Computed values

Within r²SCAN, a neutral N vacancy (site 1 of 2) in In5AlN2Sb4 (Pm) (24-atom cell, from the pure elements) is found to have a defect formation energy of 0.14 eV.
Within r²SCAN, γ-Y₂Si₂O₇ (010) (5.4 Å slab) is found to have a CBM depth below vacuum of 2.11 eV.
A 2D sheet of tetragonal PbO (P4/nmm) (2-layer) was studied in HSE06@PBE, where its ionization potential (IP) equals 5.00 eV.
Within GGA-PBEsol, TiSn3S4Te2Se2 (C2/m) is found to have an atomic volume of 25.4 Å³ per atom.
Within PBE+D3, B1 BaSe (001) (10.0 Å slab) is found to have a CBM depth below vacuum of 2.22 eV. When BaSe (cubic, Fm-3m) is measured, the electron affinity is 0.95 eV (298 K).
Cl substituting for S (next to 3 Nb) in NbMoS4 (P-6m2) (1 in 16) was studied in GGA-PBE, where its electronic DOS in a window of about ±0.4 eV centered on the Fermi energy equals 0.280 states/eV per atom.
The (110) surface of chalcopyrite BeSnAs2 (I-42d) (4.0 Å film) was studied in GGA-PBEsol, where its CBM depth below vacuum equals 4.44 eV.
A Zr-for-Ca substitution in hexagonal CaPt₅ (P6/mmm) (site fraction 1/6) was studied in GGA-PBEsol (remark: doubtful), where its energy of substitution equals 0.27 eV.
The (010) surface of β-TaNO (P21/c) (10.1 Å film) was studied in AM05 (remark: doubtful), where its work function equals 3.12 eV.
A neutral Lu-on-Re antisite defect in cubic LuReNiAl (F-43m) (cell size N_atoms = 32) was studied in GGA-PBE, where its electronic DOS in a window of about ±0.4 eV centered on the Fermi energy equals 0.679 states/eV per atom.
Within optB88-vdW, a 2D sheet of rhombohedral BiSbTe₃ (R-3m) (1 ML) is found to have an ionization potential (IP) of 5.34 eV.
A neutral Sr-site vacancy in cubic SrTiO₃ (40 atoms per supercell, pure elements as reference) was studied in SevenNet-l3i5 (machine-learned potential), where its defect formation energy equals 8.15 eV.